Task: estimate the GAM result for carbon dioxide [P42/mnm] (P41212 before optimization) (remark: doubtful: it includes the strain energy of another functional's geometry).
Answer: total energy with respect to the P42/mnm structure 0.06 meV atom⁻¹